Simulation summary

When Ti3Cr2Ge3 [P63/mcm] is calculated with r2SCAN, the electrons per atom (filled shells, Ge 4p) is 3.1 and the band centre from the Fermi level (filled shells, Ge 4p) is -3.81 eV.
We ran r2SCAN on Ag3F8 [P21/c, No. 14] and found that its elastic constant (C11) is 39.3 GPa, its elastic constant (C12) is 16.8 GPa, its elastic constant (C13) is 15.3 GPa, its elastic constant (C22) is 53.5 GPa, its elastic constant (C23) is 21.0 GPa and its elastic constant (C33) is 72.5 GPa.
When Zr4ZnGaN2 [P-6m2] is calculated with r2SCAN, the bulk modulus is 146 GPa.
We ran r2SCAN on tetragonal dialuminum trisulfide and found that its electron density of states mass is 0.42 m_e, its effective density of conduction states at 300 K is 6.9e+18 per cm³, its distance to the next conduction band is 0.06 eV, its hole mass is 1.2 m_e, its hole density of states mass is 4.3 m_e and its effective density of valence states at 300 K is 2.2e+20 per cm³.
When RuHF5 [C2/c, No. 15] is calculated with r²SCAN+rVV10 shifted to the HSE06 gap, the onset of direct absorption at 1 per μm is 3.42 eV, the computed onset above band gap is 0.10 eV, the onset of direct absorption at 10 per μm is 4.02 eV, the direct absorption at 589 nm is 0.00 per μm and the efficiency of an ideal solar cell 0.5 μm thick by direct absorption is 1.0 %.
When RhCu2Ge [Fmmm, No. 69] is calculated with r2SCAN, the mean Bader charge (Cu) is 0.11 e, the mean Bader charge (Rh) is -0.45 e and the mean Bader charge (Ge) is 0.23 e.
We ran r2SCAN on IrO5P [C2/c, No. 15] and found that its site moments (Ir) is 0.42 μB.
We ran r2SCAN on K2PdS2O8 [P-1, No. 2] and found that its mean electron effective mass is 6.20 m_e.
When C8H14N2O9 [P21, No. 4] is calculated with r²SCAN+rVV10, the formation energy is -0.71 eV/atom.
When NpBaLiSe3 [Cmcm, No. 63] is calculated with r²SCAN+rVV10, the hole mass (along a) is 1.3 m_e, the hole mass (along c) is 3.5 m_e and the hole mass (along b) is 3.8 m_e.
When PbFe3(CO3)4 [C2] is calculated with r²SCAN+U, the volume is 11.1 Å³/atom.
We ran r2SCAN on Li2CuSn2 [I41/amd] and found that its unscreened plasma energy of free electrons is 5.07 eV, its least unscreened plasma energy over polarisations is 4.65 eV, its lowest plasmon is 13.47 eV, its sunlight absorbed by an opaque piece is 43 %, its daylight through a 10 nm film is 43 % and its width of hyperbolic range is 0.00 eV.
We ran r2SCAN on EuCo2Ga3 [Cmcm] and found that its shear modulus is 51.3 GPa, its Young's modulus is 130 GPa, its Poisson ratio is 0.27, its density is 7.94 g/cm³, its hydrostatic bulk modulus is 92.2 GPa and its universal anisotropy index is 0.34.
We ran r2SCAN on CrCu4S4 [I-42m, No. 121] and found that its states at the Fermi level is 0.24 per eV per atom.
We ran r2SCAN on InAu3Zr4 [P4/mmm, No. 123] and found that its states at the Fermi level per eV per atom of its element (Zr 4d) is 1.07, its states at the Fermi level per eV per atom of its element (Au 5d) is 0.14, its states at the Fermi level per eV per atom of its element (In 5s) is 0.011 and its states at the Fermi level per eV per atom of its element (In 5p) is 0.33.
We ran r2SCAN on ZnCrY2As2O2 [P-4m2, No. 115] and found that its site moments (Cr) is 3.37 μB and its site moments (As) is -0.04 μB.